Computed values

formula; system; method; nearest-neighbor distance from the molecule's F to surface Ti [Å]; height of the precursor W atom above the topmost heavy atom of the undisturbed layer [Å]; q_Bader of the adsorbed molecule [e]
TiN(100) (clean surface); "WF6 adsorbed on a full inhibitor layer of acetic acid (bound by AcOH → C2H3O2* + ½ H2; 5.6 per nm²), less one molecule per cell,, supercell area of 1.78 nm²"; r2SCAN+rVV10; 2.11; -0.6; -0.97